DFT results

When CaRhGa4 [Cmcm] is calculated with r2SCAN, the bulk resistivity times mean free path along the axis where the product is largest is 20.0 ×10⁻¹⁶ Ω m².
We ran r2SCAN+rVV10 on CsEuS2 [R-3m] and found that its d ln μ/d ln V of the magnetic moment μ is 0.13 and its K is 39.6 GPa.